Computed values

r2SCAN+rVV10 predicts that a TmTl(100) [Pm-3m]/AcOBr(001) [P4/nmm] stack (remark: this method failed a lab check: work of separation) has a work of separation (WoS) of 0.56 J m⁻².